Calculated properties

HISS run on InGaZnO4 (IGZO) (P2/m), Hf at the In position paired with a vacancy on the Ga sublattice, with its cations ordered, on the In site with 6 O neighbours at a mean 2.19 Å, net spin 2 μB at charge 0 and 1 μB at charge -1 (remark: one charge is never the lowest (negative U); such barriers missed their lab check, and real ones can be far lower) finished: Eb,n (classical, CC diagram, q = 0 before capture) = 0.17 eV, Eb (Marcus), electron capture, q = 0 = 0.22 eV, Marcus barrier for hole capture in charge state -1 = 0.02 eV
DD-r2SCAN run on wurtzite aluminum nitride, P at the N position, net spin 1 μB at charge +1 and 0 μB at charge 0 (remark: from an extrapolated curve; such barriers missed their lab check, and real ones can be far lower) finished: classical activation energy for hole capture at charge 0, from the CC diagram = 0.19 eV
DD-r2SCAN run on sapphire (alumina), Si at the Al position, net spin 1 μB at charge -2 and 0 μB at charge -3 (remark: one vibration describes it poorly; such barriers missed their lab check, and real ones can be far lower) finished: Eb,n (classical, CC diagram, q = -2 before capture) = 0.21 eV, Eb (Marcus), electron capture, q = -2 = 0.15 eV
DFT-HSE06 run on wurtzite GaN (P63mc), B on Ga's site next to Li on Ga's site, net spin 1 μB at charge -1 and 0 μB at charge -2 (remark: such barriers missed their lab check, and real ones can be far lower) finished: Eb,n (classical, CC diagram, q = -1 before capture) = 0.28 eV, Eb (Marcus), electron capture, q = -1 = 0.34 eV, Marcus barrier for hole capture in charge state -2 = 0.12 eV
DD-r2SCAN run on monoclinic hafnium oxide (P2_1/c), N at the O position paired with a vacancy on the O sublattice, on the O site with 3 Hf neighbours at a mean 2.08 Å and the O site with 3 Hf neighbours at a mean 2.08 Å, net spin 1 μB at charge +2 and 0 μB at charge +1, in a metastable form at charge +1 (remark: one charge is never the lowest (negative U); such barriers missed their lab check, and real ones can be far lower) finished: Eb,n (classical, CC diagram, q = +2 before capture) = 1.91 eV, Eb (Marcus), electron capture, q = +2 = 1.72 eV
DFT-HSE06 run on bixbyite In2O3 (Ia-3), N on O's site next to a vacancy of In, on the In site with 6 O neighbours at a mean 2.19 Å, net spin 0 μB at charge +2 and 1 μB at charge +1 (remark: it has rearranged away from the named sites; one charge is never the lowest (negative U); from an extrapolated curve; such barriers missed their lab check, and real ones can be far lower) finished: Eb,n (classical, CC diagram, q = +2 before capture) = 0.29 eV, Eb (Marcus), electron capture, q = +2 = 0.28 eV
DFT-r2SCAN run on ordered Hf0.5Zr0.5O2 (Pc), Fe at the Hf position, net spin 6 μB at charge 0 and 5 μB at charge -1 (remark: the same atoms are lower as another defect; the spin is unsure; the host also self-traps holes; from an extrapolated curve; such barriers missed their lab check, and real ones can be far lower) finished: classical activation energy for hole capture at charge -1, from the CC diagram = 0.10 eV, Marcus barrier for hole capture in charge state -1 = 0.12 eV
HISS run on sphalerite-type cadmium telluride, Cu at the Cd position, net spin 1 μB at charge 0 and 0 μB at charge -1 (remark: such barriers missed their lab check, and real ones can be far lower) finished: Eb,n (classical, CC diagram, q = 0 before capture) = 2.40 eV
HISS run on 4H-silicon carbide, P at the Si position paired with a vacancy on the Si sublattice, on the hexagonal site of Si and the quasi-cubic site of Si, net spin 1 μB at charge -2 and 0 μB at charge -3 (remark: such barriers missed their lab check, and real ones can be far lower) finished: Eb,n (classical, CC diagram, q = -2 before capture) = 0.00 eV, Eb (Marcus), electron capture, q = -2 = 0.01 eV
HISS run on rutile TiO2 (P42/mnm), Os on Ti's site, net spin 2 μB at charge 0 and 1 μB at charge -1 (remark: depends on the cell's size; from an extrapolated curve; such barriers missed their lab check, and real ones can be far lower) finished: Eb,n (classical, CC diagram, q = 0 before capture) = 0.00 eV
DFT-HSE06 run on α-germanium, Al substitutional paired with a N substitutional, net spin 1 μB at charge -1 and 0 μB at charge -2 (remark: one charge is never the lowest (negative U); the carrier changes its orbital on the way; from an extrapolated curve; such barriers missed their lab check, and real ones can be far lower) finished: classical activation energy for hole capture at charge -2, from the CC diagram = 0.01 eV
DFT-r2SCAN run on cubic yttrium oxide (Ia-3), O self-interstitial, net spin 0 μB at charge 0 and 1 μB at charge -1, in a metastable form at charge 0 (remark: one charge is never the lowest (negative U); one vibration describes it poorly; such barriers missed their lab check, and real ones can be far lower) finished: Eb,n (classical, CC diagram, q = 0 before capture) = 0.06 eV
DD-r2SCAN run on rutile germanium dioxide (P4_2/mnm), N at the O position, net spin 1 μB at charge 0 and 0 μB at charge -1 (remark: such barriers missed their lab check, and real ones can be far lower) finished: Eb,n (classical, CC diagram, q = 0 before capture) = 0.12 eV, Eb (Marcus), electron capture, q = 0 = 0.12 eV, classical activation energy for hole capture at charge -1, from the CC diagram = 0.67 eV, Marcus barrier for hole capture in charge state -1 = 0.61 eV
DD-r2SCAN run on hexagonal boron nitride, vacancy on the N sublattice, net spin 1 μB at charge 0 and 0 μB at charge -1 (remark: such barriers missed their lab check, and real ones can be far lower) finished: Eb,n (classical, CC diagram, q = 0 before capture) = 0.66 eV, Eb (Marcus), electron capture, q = 0 = 0.22 eV
DFT-r2SCAN run on zinc-blende ZnS (F-43m), P at the S position, net spin 0 μB at charge +3 and 1 μB at charge +2 (remark: it has rearranged away from the named sites; one charge is never the lowest (negative U); one vibration describes it poorly; one charge would lose its carrier to a band; such barriers missed their lab check, and real ones can be far lower) finished: classical activation energy for hole capture at charge +2, from the CC diagram = 0.98 eV
DFT-HSE06 run on zinc-blende Si0.5Ge0.5 (F-43m), Zn at the Si position, an ordered alloy, net spin 1 μB at charge -1 and 0 μB at charge -2 (remark: such barriers missed their lab check, and real ones can be far lower) finished: Eb,n (classical, CC diagram, q = -1 before capture) = 0.38 eV
DFT-r2SCAN run on diamond cubic silicon (Fd-3m), Sb substitutional paired with a Si self-interstitial, net spin 0 μB at charge +1 and 1 μB at charge 0, in a metastable form at charge +1 and 0 (remark: from an extrapolated curve; such barriers missed their lab check, and real ones can be far lower) finished: Eb,n (classical, CC diagram, q = +1 before capture) = 0.06 eV, classical activation energy for hole capture at charge 0, from the CC diagram = 1.61 eV
DD-r2SCAN run on cubic gallium arsenide, S at the As position paired with a vacancy on the Ga sublattice, net spin 1 μB at charge -1 and 0 μB at charge -2 (remark: such barriers missed their lab check, and real ones can be far lower) finished: Eb,n (classical, CC diagram, q = -1 before capture) = 0.63 eV, Eb (Marcus), electron capture, q = -1 = 0.89 eV, Marcus barrier for hole capture in charge state -2 = 0.26 eV
DFT-HSE06 run on zircon-type hafnium silicate, Zn at the Hf position, net spin 1 μB at charge -1 and 0 μB at charge -2 (remark: one charge is never the lowest (negative U); the carrier changes its orbital on the way; from an extrapolated curve; such barriers missed their lab check, and real ones can be far lower) finished: classical activation energy for hole capture at charge -2, from the CC diagram = 0.01 eV
DFT-r2SCAN run on Si2N2O (Cmc21), Fe on Si's site, net spin 3 μB at charge +1 and 4 μB at charge 0 (remark: the spin is unsure; from an extrapolated curve; such barriers missed their lab check, and real ones can be far lower) finished: classical activation energy for hole capture at charge 0, from the CC diagram = 0.10 eV, Marcus barrier for hole capture in charge state 0 = 0.11 eV
DFT-HSE06 run on A-lanthanum oxide, C at the O position, net spin 1 μB at charge +3 and 2 μB at charge +2, in a metastable form at charge +3 (remark: one charge is never the lowest (negative U); from an extrapolated curve; such barriers missed their lab check, and real ones can be far lower) finished: Eb,n (classical, CC diagram, q = +3 before capture) = 1.06 eV
DFT-r2SCAN run on rutile SnO2 (P42/mnm), C on O's site, net spin 0 μB at charge +4 and 1 μB at charge +3, in a metastable form at charge +4 and +3 (remark: it has rearranged away from the named sites; one charge is never the lowest (negative U); the same atoms are lower as another defect; such barriers missed their lab check, and real ones can be far lower) finished: classical activation energy for hole capture at charge +3, from the CC diagram = 0.02 eV
DD-r2SCAN run on ZrSiO4 (I41/amd), N on O's site, net spin 1 μB at charge 0 and 0 μB at charge -1 (remark: such barriers missed their lab check, and real ones can be far lower) finished: Eb,n (classical, CC diagram, q = 0 before capture) = 2.16 eV, Eb (Marcus), electron capture, q = 0 = 1.82 eV, classical activation energy for hole capture at charge -1, from the CC diagram = 0.78 eV, Marcus barrier for hole capture in charge state -1 = 0.73 eV
DFT-r2SCAN run on monoclinic ZrO2 (P21/c), Sb on Zr's site, net spin 1 μB at charge 0 and 0 μB at charge -1 (remark: one charge is never the lowest (negative U); the host also self-traps holes; such barriers missed their lab check, and real ones can be far lower) finished: classical activation energy for hole capture at charge -1, from the CC diagram = 0.44 eV, Marcus barrier for hole capture in charge state -1 = 0.33 eV
DFT-r2SCAN run on MgO (magnesium oxide) (Fm-3m), Au at the Mg position, net spin 1 μB at charge +2 and 2 μB at charge +1 (remark: the spin is unsure; the carrier changes its orbital on the way; from an extrapolated curve; such barriers missed their lab check, and real ones can be far lower) finished: classical activation energy for hole capture at charge +1, from the CC diagram = 0.07 eV
DFT-r2SCAN run on cubic boron arsenide, H interstitial, net spin 1 μB at charge 0 and 0 μB at charge -1, in a metastable form at charge -1 (remark: such barriers missed their lab check, and real ones can be far lower) finished: Eb,n (classical, CC diagram, q = 0 before capture) = 0.01 eV, Eb (Marcus), electron capture, q = 0 = 0.00 eV
DFT-r2SCAN run on cubic diamond (carbon), As–vacancy pair, net spin 2 μB at charge +1 and 1 μB at charge 0 (remark: such barriers missed their lab check, and real ones can be far lower) finished: classical activation energy for hole capture at charge 0, from the CC diagram = 0.13 eV
DD-r2SCAN run on tetragonal SrTiO3 (I4/mcm), Mo on Ti's site, net spin 0 μB at charge +2 and 1 μB at charge +1 (remark: the carrier changes its orbital on the way; depends on the cell's size; may include a distortion of the host itself; from an extrapolated curve; such barriers missed their lab check, and real ones can be far lower) finished: Eb,n (classical, CC diagram, q = +2 before capture) = 0.00 eV
DD-r2SCAN run on β-silicon nitride (P6_3/m), O at the N position paired with a vacancy on the N sublattice, on the N site with 3 Si neighbours at a mean 1.73 Å and the N site with 3 Si neighbours at a mean 1.74 Å, net spin 1 μB at charge -1 and 0 μB at charge -2 (remark: from an extrapolated curve; such barriers missed their lab check, and real ones can be far lower) finished: Eb,n (classical, CC diagram, q = -1 before capture) = 0.63 eV
DD-r2SCAN run on zinc-blende indium phosphide (F-43m), Ge at the P position, net spin 1 μB at charge 0 and 0 μB at charge -1 (remark: such barriers missed their lab check, and real ones can be far lower) finished: Eb,n (classical, CC diagram, q = 0 before capture) = 0.65 eV
DD-r2SCAN run on beta-gallium oxide, K at the Ga position, on the Ga site with 6 O neighbours at a mean 2.00 Å, net spin 1 μB at charge -1 and 0 μB at charge -2 (remark: one charge is never the lowest (negative U); such barriers missed their lab check, and real ones can be far lower) finished: Eb,n (classical, CC diagram, q = -1 before capture) = 0.56 eV, Eb (Marcus), electron capture, q = -1 = 0.65 eV
DD-r2SCAN run on zinc-blende ZnSe (F-43m), Se on Zn's site, net spin 0 μB at charge 0 and 1 μB at charge -1 (remark: a lower electronic state was found; one vibration describes it poorly; such barriers missed their lab check, and real ones can be far lower) finished: Eb,n (classical, CC diagram, q = 0 before capture) = 0.01 eV, Eb (Marcus), electron capture, q = 0 = 0.01 eV, Marcus barrier for hole capture in charge state -1 = 0.20 eV